Simulation summary

We ran ωB97M-V/SMD//B3LYP-D4 with no outer waters on [Hf(C2H4NO2)(OH)2(H2O)3]⁺ dissolved in water (pentagonal bipyramidal, singlet, ligand bound by 1 amine N and 1 carboxyl O; ligand, in any protonation state: glycinate) and found that its Wiberg bond order from Hf to the ligand's carboxyl O is 0.53, its Wiberg bond order from Hf to the ligand's amine N is 0.39, its lowest Wiberg bond order from Hf to hydroxide is 0.85, its highest Wiberg bond order from Hf to hydroxide is 0.86, its lowest Wiberg bond order from Hf to water is 0.32 and its highest Wiberg bond order from Hf to water is 0.38.